amorphous SiO2 with 4.1 OH per nm², reaction O-[C3H9Si]* + HfCp(NMe2)3 → O-Hf(C5H5)(NMe2)2* + [C3H9Si]NMe2 (HfCp(NMe2)3 = (cyclopentadienyl)tris(dimethylamido)hafnium) at a full inhibitor layer of (dimethylamino)trimethylsilane (bound by SiMe3(NMe2) + H* → SiC3H9* + C2H7N; 2.8 per nm²), less one molecule per cell,, 1.45 nm² cell by r2SCAN+rVV10 (remark: not checked against measurements; one patch of a glass that a learned potential made; the slab has a lower form) → saddle-point energy relative to the isolated reactants 1.81 eV, reaction barrier from the adsorbed state 2.58 eV, reaction energy to the adsorbed products, relative to the separated reactants 0.71 eV, overall energy change of reaction from isolated reactants to isolated products -0.23 eV